Computed values

According to HSE, the (0001) Ir2CaP2 surface in P3_221 (Ir-terminated, with P beneath, from the bulk band edges) has an electron affinity of 3.96 eV.
At the r²SCAN level, the (10-2) surface of CoInTiS3 in P21/m (ending in S (out of TiS) over Ti (out of TiS) and InS) shows an outer atoms move out from slab middle (S) of -0.04 Å.